La2Cu2O5 [Pbam], boron atom occupying a copper lattice site, 1 in every 8 substituted by r²SCAN -> density of states within about 0.4 eV of the Fermi energy 0.169 states/eV per atom
MgLa14Bi [P4/mmm] by MN15-L -> density of states within about 0.4 eV of the Fermi energy 1.426 states/eV per atom
TiRhCuSn [F-43m] by revPBE0 -> theoretical width of the largest electronic gap close to EF 0.901 eV, theoretical energy gap between occupied and unoccupied states 0.901 eV
TaSi2C3 [I-4m2], (100) surface, 4.8 Å film by MS1 (remark: doubtful: it includes the strain energy of another functional's geometry) -> surface energy per unit area 2.0 J m-2
Y4BSe2S [Cmmm] by DFT-LDA -> volume per atom 21 A^3/atom
Co4Pt5Ni [P4/mmm] by MACE-MPA-0 (machine-learned potential) -> Voigt–Reuss–Hill shear modulus 102.6 GPa, E_Hill 268.1 GPa, elastic constant C11 419.3 GPa, elastic constant C12 116.7 GPa, elastic constant C13 183.9 GPa, elastic constant C33 283.6 GPa
Au5AgSb [P4/mmm] by TM -> density of states within about 0.4 eV of the Fermi energy 0.366 states/eV per atom
baddeleyite-type TiO2 [P21/c], Rh substituting for Ti, 1 in 8 by GGA-PBEsol -> substitutional energy 8.2 eV
YMnSiN [P4/nmm], (100) surface, 7.2 Å film by MACE-MPA-0 (machine-learned potential) -> surface energy per unit area 1.7 J m-2
Y4PdGa12 [Im-3m], neutral interstitial nitrogen atom, 34-atom supercell by HSE -> density of states within about 0.4 eV of the Fermi energy 0.221 states/eV per atom
Sn3S2Se4 [P-3m1], P substituting for S, 1 in 8 by HSE -> theoretical width of the largest electronic gap close to EF 0.263 eV, theoretical energy gap between occupied and unoccupied states 0.263 eV, net spin magnetization integrated over the cell 1 Bohr magnetons, maximum site-projected spin moment 0.288 Bohr magnetons
ZrRhPdAu [Pmmm], Co substituting for Pd, 1 in 8 by r²SCAN -> density of states within about 0.4 eV of the Fermi energy 0.119 states/eV per atom